Calculated properties

When Ir(111) with adsorbed CH₂CHCH is calculated with rev-vdW-DF2 (remark: this method missed its lab check), the ΔEf [CH₄(g)/H₂(g) reference] is 2.00 eV.
When CCHCHCHCCHC adsorbed on Rh(111) is calculated with optB88-vdW//rev-vdW-DF2 (remark: the same calculation in rev-vdW-DF2 missed its lab check), the ΔEf [CH₄(g)/H₂(g) reference] is 6.91 eV.
When interstitial oxygen in amorphous indium zinc oxide (In:Zn = 1:2) (at a site where it rests at charge 0 as a peroxide ion, with O bonded to Zn at 1.95 Å, Zn at 2.30 Å, In at 2.31 Å, and O bonded to Zn at 1.93 Å, Zn at 2.11 Å, Zn at 2.41 Å, Fermi level at the conduction band minimum, against ½O2) is calculated with r2SCAN (remark: a learned potential made the glass; not checked against measurements, and a related check on crystals missed; one site in one model), the formation energy in charge state 0 is 0.31 eV and the formation energy in charge state -2 is -0.49 eV.
When CH2CH(O)CHCH adsorbed on Mo(110) is calculated with rev-vdW-DF2 (remark: this method missed its lab check), the ΔEf (vs. CH₄(g), H₂O(g), H₂(g)) is 2.03 eV.
We ran rev-vdW-DF2 on cyclo[CH(O)CHCHCHCH]* on Ru(10-11) (remark: this method missed its lab check) and found that its ΔEf (vs. H₂O(g), CH₄(g), H₂(g)) is 3.81 eV.
We ran HSE06 on one F atom replacing one O atom in a-InGaZnO₄ at a reduced density of 5.53 g/cm³ (at an O site originally bonded to Ga at 1.90 Å, Zn at 2.02 Å, In at 2.11 Å, Zn at 2.12 Å, Fermi level at the conduction band minimum, against ½F2 and ½O2) (remark: a learned potential made the glass; not checked against measurements; one site in one model; the ion has left its site, so it's more like an interstitial near a neutral vacancy; includes a lasting rearrangement of the glass) and found that its formation energy in charge state -1 is -0.04 eV.
We ran optB88-vdW//rev-vdW-DF2 on cyclo[C(CCH)CHCHCHCH](ads) on IrAl(110), Al/Ir-terminated (remark: the same calculation in rev-vdW-DF2 missed its lab check) and found that its ΔEf [CH₄(g)/H₂(g) reference] is 7.86 eV.
We ran RPBE//rev-vdW-DF2 on (CH₃)₃CNH adsorbed on the Hf/N termination of HfN(100) (remark: the same calculation in rev-vdW-DF2 missed its lab check; the program warned about an electronic state) and found that its ΔEf (vs. CH₄(g), NH₃(g), H₂(g)) is 2.79 eV.